DFT results

Compound; Space group; System; Method; Computed smallest direct gap [eV]
Ge2MgO7Sn; C2; -; HSE06@PBE; 4.540
HfTi3O8; I-42m; on the lattice of HfZr3O8; DFT-PBEsol; 2.183